First-principles data

Calculations on Li₂AgSbBr₆ (R3) with r²SCAN+rVV10 shifted to the HSE06 gap yield an energy at which direct absorption first reaches 1 per micrometre of 3.52 eV, a calculated onset energy in excess of the band gap Eg of 0.32 eV, an energy at which direct absorption first reaches 10 per micrometre of 3.54 eV, a direct optical absorption coefficient α at λ = 589 nm of 0.00 per μm and a theoretical maximum power conversion efficiency of a 0.5 μm thick solar cell from direct absorption of 1.1 %.
Calculations on the rubidium potassium lead fluoride RbKPb₂F₆ (Amm2) with r²SCAN shifted to the HSE06 gap yield an energy at which direct absorption first reaches 1 per micrometre of 5.17 eV, a calculated onset energy in excess of the band gap Eg of 0.61 eV, an energy at which direct absorption first reaches 10 per micrometre of 5.48 eV, a direct optical absorption coefficient α at λ = 589 nm of 0.00 per μm and a theoretical maximum power conversion efficiency of a 0.5 μm thick solar cell from direct absorption of 0.0 %.
Calculations on (NH₄)₂Ni(H₂P₂O₇)₂·2H₂O (P1̄) with r²SCAN+U+rVV10 shifted to the HSE06 gap yield an energy at which direct absorption first reaches 1 per micrometre of 6.88 eV, a calculated onset energy in excess of the band gap Eg of 0.69 eV, an energy at which direct absorption first reaches 10 per micrometre of 7.76 eV, a direct optical absorption coefficient α at λ = 589 nm of 0.00 per μm and a theoretical maximum power conversion efficiency of a 0.5 μm thick solar cell from direct absorption of 0.0 %.
Calculations on C₃H₁₀CdCl₂O₂S (Pna2₁) with r²SCAN+rVV10 shifted to the HSE06 gap yield an energy at which direct absorption first reaches 1 per micrometre of 5.99 eV, a calculated onset energy in excess of the band gap Eg of 0.31 eV, an energy at which direct absorption first reaches 10 per micrometre of 6.78 eV, a direct optical absorption coefficient α at λ = 589 nm of 0.00 per μm and a theoretical maximum power conversion efficiency of a 0.5 μm thick solar cell from direct absorption of 0.0 %.
Calculations on the cesium silver lanthanum chloride CsAgLaCl₅ (C2/c) with r²SCAN+rVV10 shifted to the HSE06 gap yield an energy at which direct absorption first reaches 1 per micrometre of 4.99 eV, a calculated onset energy in excess of the band gap Eg of 0.11 eV, an energy at which direct absorption first reaches 10 per micrometre of 5.32 eV, a direct optical absorption coefficient α at λ = 589 nm of 0.00 per μm and a theoretical maximum power conversion efficiency of a 0.5 μm thick solar cell from direct absorption of 0.0 %.
Calculations on barium metasilicate (P2₁/c) with r²SCAN shifted to the HSE06 gap yield an energy at which direct absorption first reaches 1 per micrometre of 6.97 eV, a calculated onset energy in excess of the band gap Eg of 0.48 eV, an energy at which direct absorption first reaches 10 per micrometre of 7.55 eV, a direct optical absorption coefficient α at λ = 589 nm of 0.00 per μm and a theoretical maximum power conversion efficiency of a 0.5 μm thick solar cell from direct absorption of 0.0 %.
With r²SCAN shifted to the HSE06 gap, we obtain for Ca7H12I2 (P-6) an energy at which direct absorption first reaches 1 per micrometre of 4.59 eV, a calculated onset energy in excess of the band gap Eg of 0.40 eV, an energy at which direct absorption first reaches 10 per micrometre of 4.82 eV, a direct optical absorption coefficient α at λ = 589 nm of 0.00 per μm and a theoretical maximum power conversion efficiency of a 0.5 μm thick solar cell from direct absorption of 0.0 %.
Calculations on C₁₀H₁₀N₂O₃ (P1̄) with r²SCAN+rVV10 shifted to the HSE06 gap yield an energy at which direct absorption first reaches 1 per micrometre of 3.21 eV, a calculated onset energy in excess of the band gap Eg of 0.16 eV, an energy at which direct absorption first reaches 10 per micrometre of 3.25 eV, a direct optical absorption coefficient α at λ = 589 nm of 0.00 per μm and a theoretical maximum power conversion efficiency of a 0.5 μm thick solar cell from direct absorption of 2.6 %.
Calculations on C₁₀H₁₀Br₂CdN₂S₂ (Fdd2) with r²SCAN+rVV10 shifted to the HSE06 gap yield an energy at which direct absorption first reaches 1 per micrometre of 3.62 eV, a calculated onset energy in excess of the band gap Eg of 0.07 eV, an energy at which direct absorption first reaches 10 per micrometre of 3.70 eV, a direct optical absorption coefficient α at λ = 589 nm of 0.00 per μm and a theoretical maximum power conversion efficiency of a 0.5 μm thick solar cell from direct absorption of 0.8 %.
With r²SCAN shifted to the HSE06 gap, we obtain for K4Eu2UGe4O16 (P-1) an energy at which direct absorption first reaches 1 per micrometre of 3.88 eV, a calculated onset energy in excess of the band gap Eg of 0.29 eV, an energy at which direct absorption first reaches 10 per micrometre of 6.55 eV, a direct optical absorption coefficient α at λ = 589 nm of 0.00 per μm and a theoretical maximum power conversion efficiency of a 0.5 μm thick solar cell from direct absorption of 0.4 %.
Calculations on C₁₀H₁₈N₂O₂ (P1̄) with r²SCAN+rVV10 shifted to the HSE06 gap yield an energy at which direct absorption first reaches 1 per micrometre of 5.74 eV, a calculated onset energy in excess of the band gap Eg of 0.00 eV, an energy at which direct absorption first reaches 10 per micrometre of 5.77 eV, a direct optical absorption coefficient α at λ = 589 nm of 0.00 per μm and a theoretical maximum power conversion efficiency of a 0.5 μm thick solar cell from direct absorption of 0.0 %.
Calculations on the copper magnesium vanadium oxide CuMgV₂O₇ (P2/c) with r²SCAN shifted to the HSE06 gap yield an energy at which direct absorption first reaches 1 per micrometre of 3.52 eV, a calculated onset energy in excess of the band gap Eg of 0.03 eV, an energy at which direct absorption first reaches 10 per micrometre of 3.74 eV, a direct optical absorption coefficient α at λ = 589 nm of 0.00 per μm and a theoretical maximum power conversion efficiency of a 0.5 μm thick solar cell from direct absorption of 1.2 %.
With r²SCAN shifted to the HSE06 gap, we obtain for M'-type europium orthotantalate an energy at which direct absorption first reaches 1 per micrometre of 3.54 eV, a calculated onset energy in excess of the band gap Eg of 0.04 eV, an energy at which direct absorption first reaches 10 per micrometre of 3.65 eV, a direct optical absorption coefficient α at λ = 589 nm of 0.00 per μm and a theoretical maximum power conversion efficiency of a 0.5 μm thick solar cell from direct absorption of 1.1 %.
With r²SCAN+U shifted to the HSE06 gap, we obtain for indium manganite (P1̄) an energy at which direct absorption first reaches 1 per micrometre of 3.26 eV, a calculated onset energy in excess of the band gap Eg of 0.16 eV, an energy at which direct absorption first reaches 10 per micrometre of 4.36 eV, a direct optical absorption coefficient α at λ = 589 nm of 0.00 per μm and a theoretical maximum power conversion efficiency of a 0.5 μm thick solar cell from direct absorption of 2.2 %.
With r²SCAN+U shifted to the HSE06 gap, we obtain for the silver manganese fluoride AgMnF₄ (I4₁md) an energy at which direct absorption first reaches 1 per micrometre of 2.77 eV, a calculated onset energy in excess of the band gap Eg of 0.08 eV, an energy at which direct absorption first reaches 10 per micrometre of 2.84 eV, a direct optical absorption coefficient α at λ = 589 nm of 0.00 per μm and a theoretical maximum power conversion efficiency of a 0.5 μm thick solar cell from direct absorption of 7.3 %.
Calculations on Th₂H₂TeSe₂ (R3̄m) with r²SCAN+rVV10 shifted to the HSE06 gap yield an energy at which direct absorption first reaches 1 per micrometre of 3.20 eV, a calculated onset energy in excess of the band gap Eg of 0.16 eV, an energy at which direct absorption first reaches 10 per micrometre of 3.38 eV, a direct optical absorption coefficient α at λ = 589 nm of 0.00 per μm and a theoretical maximum power conversion efficiency of a 0.5 μm thick solar cell from direct absorption of 2.6 %.
With r²SCAN+rVV10 shifted to the HSE06 gap, we obtain for cotunnite (lead chloride) an energy at which direct absorption first reaches 1 per micrometre of 4.22 eV, a calculated onset energy in excess of the band gap Eg of 0.25 eV, an energy at which direct absorption first reaches 10 per micrometre of 4.68 eV, a direct optical absorption coefficient α at λ = 589 nm of 0.00 per μm and a theoretical maximum power conversion efficiency of a 0.5 μm thick solar cell from direct absorption of 0.0 %.
With r²SCAN shifted to the HSE06 gap, we obtain for Gd2SiO4Te (Pbcm) an energy at which direct absorption first reaches 1 per micrometre of 2.83 eV, a calculated onset energy in excess of the band gap Eg of 0.01 eV, an energy at which direct absorption first reaches 10 per micrometre of 3.89 eV, a direct optical absorption coefficient α at λ = 589 nm of 0.00 per μm and a theoretical maximum power conversion efficiency of a 0.5 μm thick solar cell from direct absorption of 6.5 %.
With r²SCAN+rVV10 shifted to the HSE06 gap, we obtain for POCl₃ (Pnma) an energy at which direct absorption first reaches 1 per micrometre of 6.34 eV, a calculated onset energy in excess of the band gap Eg of 0.17 eV, an energy at which direct absorption first reaches 10 per micrometre of 6.53 eV, a direct optical absorption coefficient α at λ = 589 nm of 0.00 per μm and a theoretical maximum power conversion efficiency of a 0.5 μm thick solar cell from direct absorption of 0.0 %.
Calculations on strontium tetrafluoroborate (P3̄m1) with r²SCAN+rVV10 shifted to the HSE06 gap yield an energy at which direct absorption first reaches 1 per micrometre of 10.73 eV, a calculated onset energy in excess of the band gap Eg of 0.52 eV, an energy at which direct absorption first reaches 10 per micrometre of 11.44 eV, a direct optical absorption coefficient α at λ = 589 nm of 0.00 per μm and a theoretical maximum power conversion efficiency of a 0.5 μm thick solar cell from direct absorption of 0.0 %.
Calculations on the barium strontium niobium oxide Ba₃SrNb₂O₉ (P3̄m1) with r²SCAN shifted to the HSE06 gap yield an energy at which direct absorption first reaches 1 per micrometre of 4.63 eV, a calculated onset energy in excess of the band gap Eg of 0.19 eV, an energy at which direct absorption first reaches 10 per micrometre of 4.97 eV, a direct optical absorption coefficient α at λ = 589 nm of 0.00 per μm and a theoretical maximum power conversion efficiency of a 0.5 μm thick solar cell from direct absorption of 0.0 %.
Calculations on the potassium magnesium rhodium fluoride KMgRhF₆ (Imma) with r²SCAN shifted to the HSE06 gap yield an energy at which direct absorption first reaches 1 per micrometre of 4.04 eV, a calculated onset energy in excess of the band gap Eg of 0.27 eV, an energy at which direct absorption first reaches 10 per micrometre of 4.41 eV, a direct optical absorption coefficient α at λ = 589 nm of 0.00 per μm and a theoretical maximum power conversion efficiency of a 0.5 μm thick solar cell from direct absorption of 0.0 %.
With r²SCAN shifted to the HSE06 gap, we obtain for Ba₂(OH)₂IBr (P3m1) an energy at which direct absorption first reaches 1 per micrometre of 5.43 eV, a calculated onset energy in excess of the band gap Eg of 0.68 eV, an energy at which direct absorption first reaches 10 per micrometre of 5.65 eV, a direct optical absorption coefficient α at λ = 589 nm of 0.00 per μm and a theoretical maximum power conversion efficiency of a 0.5 μm thick solar cell from direct absorption of 0.0 %.
With r²SCAN+rVV10 shifted to the HSE06 gap, we obtain for Cs₂SrI₂Cl₂ (I4/mmm) an energy at which direct absorption first reaches 1 per micrometre of 5.31 eV, a calculated onset energy in excess of the band gap Eg of 0.04 eV, an energy at which direct absorption first reaches 10 per micrometre of 5.85 eV, a direct optical absorption coefficient α at λ = 589 nm of 0.00 per μm and a theoretical maximum power conversion efficiency of a 0.5 μm thick solar cell from direct absorption of 0.0 %.